Crystal & Case & Functional & Remark & Result \\
\hline
the aqueous cleavage of the Si-N bond of Si(NH2)3-NHSi(CH3)3 (a cluster model of SiCN) by HF2⁻ & 3 further explicit waters, etchant at 1 mol/L, associative path & PBE0-D3(BJ)/SMD//B3LYP-D4 & this method missed its lab check & G(TS4) − G(separated reactants) for Si-N cleavage at 25 °C 13.8 kJ/mol; Gibbs free energy change from the separated reactants to the product complex at 25 °C -17.0 kJ/mol \\
gas-phase reaction e + SiF2(OH) → SiF(OH) + F⁺ + 2e & - & ωB97M-V//ωB97X-D3(BJ) & not checked against measurements & thermochemical onset at 0 K 21.73 eV \\